First-principles data

We ran r²SCAN on a vacant O site near the interface of orthorhombic-phase HfO₂(100) on amorphous SiO₂ (at a depth of 4.5 Å inside the orthorhombic HfO₂, measured from interface 2, with 3 Hf nearest neighbours) (remark: one site in one model; shallow levels aren't counted) and found that its lowest-formation-energy charge state at the VBM of orthorhombic HfO₂ is 2 e and its most stable charge state for E_F at the conduction band minimum of orthorhombic HfO₂ is -2 e.